Computed values

W2MoCrN4 in P-6
functional: PET-OMat-S (machine-learned potential)
polycrystalline shear modulus in the Voigt-Reuss-Hill approximation: 191.2 GPa
polycrystalline Young's modulus (Hill): 485.4 GPa
ω_max(Γ) of the simulation cell: 634.4 cm-1
energy relative to the P-6m2 ordering: -7.782 meV per atom
ν (Hill average): 0.269
longitudinal sound velocity v_l (polycrystalline): 7.038 km/s

HfPdSb (hafnium palladium antimonide) in #189
functional: rMS-RPBEl
cell volume per atom: 19 Å^3/atom

SrPdAl2 intermetallic in #11
functional: r²SCAN
E_f: -0.7 eV atom⁻¹

TiHf2TaO8 (titanium hafnium tantalum oxide) in #21
functional: SOGGA11
remark: not the ground state
DOS within ~0.4 eV of E_F: 0.326 states/eV per atom
electron spin polarization in an energy window around E_F: 77.02 %
maximum site-projected spin moment: 0.779 μ_B